First-principles data

Compound & Space group & System & Method & Remark & Result \\
\hline
AlSb & F-43m & slip by 1/6[11-2] on (111), in the glide set, with 10×10²⁰ free electrons per cm³ & HSE06 on r2SCAN geometries & not checked against measurements & unstable stacking fault energy (relaxed only along the normal) 1103 mJ/m²; fault energy after the whole slip (relaxed only along the normal) 17.3 mJ/m² \\
cobalt aluminide & Pm-3m, No. 221 & [001](110) slip, ε_⊥ = +3% (tension positive), energies as enthalpies at the resulting constant normal stress & PBEsol on r2SCAN geometries & not checked against measurements & unstable stacking fault energy (relaxed only along the normal) 1617 mJ/m² \\
titanium disilicide & Fddd, No. 70 & [010](101) slip, cut between planes with d = 1.04 Å, axes chosen so that c > a > b & PBEsol on r2SCAN geometries & not checked against measurements & unstable stacking fault energy (relaxed only along the normal) 2888 mJ/m² \\
indium phosphide & P6_3mc, No. 186 & 1/3[-12-10](10-10) slip, narrowly spaced planes, interplanar spacing 1.20 Å & PBEsol on r2SCAN geometries & not checked against measurements & unstable stacking fault energy (relaxed only along the normal) 1636 mJ/m² \\